| crystal | symmetry | case | functional | remark | result |
|---|---|---|---|---|---|
| inverse Heusler Mn2CoGe | - | uniaxial [001] strain of +1% | CHGNet 0.3.0 (machine-learned potential) | - | E_strained − E_unstrained 0.026 meV per atom; uniaxial stress σ (positive in tension) 0.053 GPa |
| pyrite-type SiP2 | Pa-3 | - | PBE+D3(BJ) | - | heat of formation -0.24 eV atom⁻¹ |
| CuPVO4 | P21/c | - | PBE+U | - | magnetic moment 0.00 Bohr magnetons per atom |
| ScCu2InO4 | C2/m | -4.5% biaxial strain in the (010) plane, other dimensions held | PBEsol | doubtful | hole effective mass (harmonic mean over directions) 2.017 m0 |
| CrTaTe4 | P2/m | spins antiparallel between neighbouring (001) planes | rev-vdW-DF2 | - | density 7.748 g/cm³; mean distance to the closest neighbouring atom 2.724 angstrom |
| AlPS4 | P-42c | (001) in-plane biaxial strain of +2.4% | HSE06 | - | computed electronic band gap 3.57 eV |
| Au3Cd2 | C2/m | - | PBE | - | DOS near EF (about ±0.2 eV) 0.259 states/eV per atom |
| IrCo3Si4 | R3 | uniaxial ε_[0001] = +2%, ε⊥ = 0 | SevenNet-0 (machine-learned potential) | - | lowest zone-center optical phonon frequency (negative if imaginary) 101.8 1/cm |
| AlB5N6 | P-62m | - | LDA | - | hole effective mass (harmonic mean over directions) 0.878 m0 |
| ordered Zr0.5Ti0.5NbN2 | R3m | (0001) in-plane biaxial strain of -2% | optB88-vdW | - | DOS near EF (about ±0.2 eV) 0.437 states/eV per atom |
| MoTiSi2 | R-3m | - | PBE | - | computed electronic band gap 0.00 eV |
| WMoS2Se2 | P-6m2 | +0.75% uniaxial strain along [1-100] | PET-MAD-S 1.6+D3(BJ) (machine-learned potential) | - | E_strained − E_unstrained 0.764 meV per atom; uniaxial stress σ (positive in tension) 1.609 GPa |